Computed values

r²SCAN gives N(Ga) in hexagonal gallium(III) nitride (charge +2, Cs symmetry, local vibrational mode: the 6th highest of 7, mostly of atoms other than the defect's N, in a phonon gap) a fraction of the mode's kinetic energy on a nearby N atom of 0.28, a fractional contribution to the kinetic energy of the mode from one nitrogen atom located 1.30 Å from the defect nitrogen of 0.16, a mode KE fraction on an N neighbour at 1.41 Å from the defect N (higher value of 2 such neighbours) of 0.15, a mode localization by kinetic energy fraction on the more weakly participating of 2 N neighbors 1.41 Å from the defect's N of 0.15, a normalised kinetic energy distribution (KED) weight of the Ga atom contributing more to the mode out of 2 nearby of 0.06 and a mode kinetic energy fraction on the smaller contributor of 2 nearby Ga atoms of 0.06.

r²SCAN gives the (F(C) + B(C)) complex in 4H-carborundum (4H polytype, charge +2, Cs symmetry, local vibrational mode: the 2nd highest of 2, in a phonon gap) a mode kinetic energy fraction on the defect B of 0.28, a normalised kinetic energy distribution (KED) weight of the C atom contributing more to the mode out of 2 nearby of 0.16, a mode kinetic energy fraction on the smaller contributor of 2 nearby C atoms of 0.11, a fraction of the mode's kinetic energy on a Si atom 1.97 Å from the defect's B atom of 0.07, a fraction of the mode's kinetic energy on a Si atom 1.91 Å from the defect's B atom (larger fraction of 2 such atoms) of 0.03 and a lesser of the fractional contributions to the mode kinetic energy from the 2 Si neighbours 1.91 Å away from the B of the defect of 0.02.

r²SCAN predicts that the (H(i) + Zn(Si)) complex in diamond cubic elemental silicon [Fd-3m] (charge -1, Cs symmetry, local vibrational mode: the 2nd highest of 2) (remark: less sure, as it changed much in a smaller cell) has a mode kinetic energy fraction on the defect H of 0.83, a fraction of the mode's kinetic energy on a Si atom 1.50 Å from the defect's H atom of 0.12, a fraction of the mode's kinetic energy on a Zn atom 1.72 Å from the defect's H atom of 0.02 and an angle of the mode eigenvector to a ⟨100⟩ axis at the defect's hydrogen atom of 27 deg.

r²SCAN predicts that the (V(Si) + F(O)) complex in low quartz (silicon dioxide) (charge +1, C1 symmetry, local vibrational mode: the 2nd highest of 2 found about its light atoms, mainly a stretch of Si-F, in a phonon gap) (remark: further local modes may be missing) has a mode kinetic energy fraction on the defect F of 0.46, a fraction of the mode's kinetic energy on a Si atom 1.57 Å from the defect's F atom of 0.42, a fractional contribution to the kinetic energy of the mode from one oxygen atom located 1.42 Å from the defect oxygen of 0.02 and an angle of the mode eigenvector to the crystallographic c axis at the defect's fluorine atom of 73 deg.

r²SCAN gives Ba on Hf's site next to C on O's site in monoclinic HfO2 [P21/c] (charge +2, at a 3-fold site of O, C1 symmetry, local vibrational mode: the 2nd highest of 3, mainly a stretch of O-C) (remark: the structure may be metastable in r2SCAN) a mode kinetic energy fraction on the defect C of 0.68, a fractional contribution to the kinetic energy of the mode from one oxygen atom located 1.33 Å from the defect carbon of 0.28 and a fractional contribution to the kinetic energy of the mode from one oxygen atom located 1.29 Å from the defect carbon of 0.03.